First-principles data

Within transition-state theory on optB88-vdW//r2SCAN+rVV10, the reaction [C2H3O2]* + Ru(C6H6)(chd) → [C2H3O2]Ru(C6H6)* + chd (Ru(C6H6)(chd) = (benzene)(1,3-cyclohexadiene)ruthenium) at a full inhibitor layer of acetic acid (bound by AcOH + OH* → C2H3O2* + H2O; 3.4 per nm²), less one molecule per cell, on amorphous SiO2 with 4.1 OH per nm² (1.45 nm² cell, gas at 10 Pa) (remark: not checked against measurements; from a constrained structure, not a true saddle; one patch of a glass that a learned potential made; the constraint may raise the top; the slab has a lower form; the true top may be higher; with estimated vibrations) is found to have a log10 of the rate constant from the adsorbed state in s⁻¹ at 250 °C of -15.2.